Formula & Space group & Case & Method & Remark & Calculated E$_{gap}$ [eV] & lab value \\
\hline
ordered Mg$_{0.5}$Cd$_{0.5}$SnSb$_{2}$ & I-4, No. 82 & - & HISS & - & 0.94 & - \\
Ru$_{3}$Co$_{2}$Ga$_{5}$ & R-3m, No. 166 & - & DFT-PBEsol & - & 0.00 & - \\
Ba$_{2}$IrPdO$_{6}$ & Fm-3m, No. 225 & on the lattice of Ba2IrNiO6 & DFT-PBEsol & - & 0.00 & - \\
MgGeZnSe$_{3}$ & P3m1, No. 156 & at 0.5 GPa & mBJ & - & 0.63 & - \\
ordered Si$_{0.5}$Sn$_{0.5}$ & F-43m, No. 216 & +1.5% biaxial strain in the (111) plane, other dimensions held & GW (G₀W₀@r²SCAN) & - & 0.80 & - \\
Ag3AuIn8 & Ibam & - & DFT-r2SCAN & - & 0.00 & - \\
cotunnite HfO2 & Pnma & - & DSH & - & 5.54 & HfO2 (phase not stated): band gap = 6.0 eV (gate dielectric) \\
GeSi2 & P3m1 & - & HSEsol & - & 1.00 & - \\
ordered GaTe$_{0.125}$Se$_{0.5}$S$_{0.375}$ & P3m1, No. 156 & - & DFT (LDA) & doubtful: the gap is so narrow that the bands may be crossed or inverted & 0.14 & - \\
C$_{10}$H$_{8}$Br$_{2}$F$_{2}$N$_{2}$Pd & P-1, No. 2 & at 0.5 GPa & r²SCAN+rVV10 & - & 2.53 & - \\
VNbO$_{5}$ & P4/nmm, No. 129 & - & optB88-vdW & - & 1.27 & - \\
CrZr$_{2}$NbN$_{4}$ & I-4m2, No. 119 & no spin & OFR2 & - & 0.00 & - \\
Nb$_{2}$CSe$_{2}$ & R-3m, No. 166 & - & rev-vdW-DF2 & - & 0.00 & - \\
ordered Ge$_{0.75}$Si$_{0.25}$ & C2/m, No. 12 & +1% uniaxial strain along [100] & DFT-r2SCAN & - & 0.59 & - \\
MgZn4O5 & Immm & -1% biaxial strain in the (001) plane & LAK & - & 2.25 & Zn0.8Mg0.2O (alloy, wurtzite, P63mc): optical gap = 3.75 eV (film, 300 K, nominal composition, Mg fraction 0.1725 by EDX, Tauc plot of absorption) \\
Zn$_{3}$Ga$_{2}$Se$_{6}$ & R3, No. 146 & +2% biaxial strain in the (10-10) plane & DFT-r2SCAN & - & 1.62 & - \\